Computed values

Formula, Symmetry, Theory, Density of states within about 0.2 eV of the Fermi level [states/eV per atom], Mean Fermi velocity [10⁵ m/s], Spin polarisation near the Fermi level [%], Largest spin moment on one atom [μB]
Fe2MnPd, No. 225, revTPSS, 0.912, 2.773, -65.27, 3.085